Compound, Symmetry, Case, Method, Remark, me* [m0]
NaReO4, I41/amd, -, mBJ, doubtful, 5.55
GeMg6O8, "Fm-3m, no. 225", -1.6% biaxial strain parallel to (001), r2SCAN+rVV10, -, 0.37
Cu2MnS4Zr, "Fmm2, no. 42", -, HSE06, -, 0.65
V2O5, Pbam, +3% shear strain between [010] and [001], PBEsol, doubtful: it relaxed to a cell whose proportions differ from the given one's by over 8%, 0.90
MgGeAl2In2O8, Cm, -, r²SCAN, -, 1.17
C14N2H6TeSe, P1, -, r2SCAN+D3(BJ), doubtful, 0.41
BeMg3S4, "I-42m, no. 121", lattice fixed to that of BeCd3S4, HSE06, -, 0.26
BiF6Ir, "R-3, no. 148", -, MS-PBEl, -, 0.88